DFT results

Q: What does r²SCAN+rVV10 give for the reaction Si-H* + MoO2Cl2 → Si-MoO2Cl* + HCl (ligand exchange on a hydrogen-ended surface) on Si(111), with one H on each top Si atom (1.15 nm² cell) (remark: not checked against measurements)?
A: The pre-reaction adsorption energy, negative when bound is -0.30 eV, the energy of the separated products relative to the separated reactants is 0.68 eV, the energy of reaction from isolated reactants to adsorbed products, before any product desorbs is 0.44 eV and the E$_{des}$ of the gaseous product is 0.24 eV.

Q: What does RPBE//r²SCAN+rVV10 give for the reaction SiH2(g) + H* → SiH3* (insertion in a surface bond) at a surface C atom at a step's edge on hydrogen-terminated 4H-SiC (0001) with bilayer-height steps (periodic surface cell, 2.62 nm²) (remark: not checked against measurements; a barrierless path may exist)?
A: The energy barrier measured from the adsorbed state is 0.73 eV, the ΔE‡_rev is 2.55 eV and the overall energy barrier (largest rise from any state to a later one) is 0.90 eV.

Task: estimate the PBE0-D3(BJ)//ωB97X-D3(BJ) result for the gas-phase ion-pair formation e⁻ + RhCp(CO)(NCMe) → Rh(CO)(NCMe)⁺ + Cp⁻ + e⁻ (NCMe: acetonitrile) (remark: not checked against measurements; a ground state's spin is unsure).
Answer: thermodynamic energy threshold E$_{thr}$ at 0 K 7.86 eV

Q: What does r²SCAN give for a Ga atom (bonded to 4 O; 3.69 Å from the defect) at interstitial H (charge -1; as H on metal; nearest metals Zn at 1.6 Å, In at 2.1 Å, Ga at 2.4 Å, Ga at 3.1 Å and Ga at 3.2 Å) in a-In–Ga–Zn–O with cation ratio In:Ga:Zn = 1:3:2 (remark: not checked against measurements; a learned potential made the glass; usually not the lowest form at this charge; includes a lasting rearrangement of the glass; without the cell's charged background, about 0.2 eV higher per unit of positive charge; with the core hole its sign may differ)?
A: The initial-state Ga 1s core-level shift (CLS) from the mean Ga binding energy in the defect-free film is 0.10 eV and the Ga 1s BE shift (initial state only, same atom, defective minus pristine) is -0.60 eV.